Simulation summary

Compound	Space group	Theory	Bader volume averaged over Y sites [Å^3]	Bader volume averaged over Sc sites [Å^3]	Bader volume averaged over Zr sites [Å^3]	Bader volume averaged over N sites [Å^3]
YSc3Zr2N6	No. 12	DFT (r2SCAN)	12.0	9.0	11.3	13.9